formula  symmetry  functional  Fermi-level density of states [per eV per atom]
Sc6Rh2O  P21/c, No. 14  r2SCAN  0.72
CaYRhGe2  C2/m, No. 12  r2SCAN  0.41
Nb9Ni4Si  I4/mcm, No. 140  r2SCAN  0.93
Zr4Cu2S  C2/m  r2SCAN  0.81
MoCrP  P-62m  r2SCAN  0.66
Sc3AsTe3  P63/m  r²SCAN+rVV10  0.060
Ca2NbPt3Si4  P-4m2  r2SCAN  0.40
MgTiCu4Al2  P4/mmm, No. 123  r2SCAN  0.26